| Formula | Case | Theory | Result |
|---|---|---|---|
| α-cristobalite SiO$_2$(101) terminated by 4.9 non-geminal single silanol groups per nm² | reaction O-BCl2* + H → O-BCl* + HCl (ligand's removal by a hydrogen atom; following O-H* + BCl3 → O-BCl2* + HCl; the grafted B is bonded to one O of the surface), in-plane supercell area 1.63 nm² | r2SCAN+rVV10 | ZPE(TS) − ZPE(adsorbed state) 0.05 eV; ΔZPE of the transition state relative to the separated reactants 0.08 eV; ZPE contribution to the adsorption energy of the precursor state before reaction 0.03 eV; ΔE$_{ZPE}$ of the overall reaction, from separated reactants to separated products 0.10 eV |
| dimerized silicon (100)-(2×1) with one Si–H bond per dimer atom | reaction Si-H* + TaCl5 → Si-TaCl4* + HCl (ligand exchange on a hydrogen-ended surface), A$_{cell}$ = 1.18 nm² | r2SCAN+rVV10 | ZPE contribution to E$_a$ (from the adsorbed state) -0.06 eV; zero-point energy of the transition state relative to that of the isolated reactants -0.05 eV; zero-point vibrational energy (ZPVE) correction to the adsorption energy prior to reaction 0.01 eV; zero-point contribution to the reaction energy, with reactants and products each at infinite separation -0.04 eV |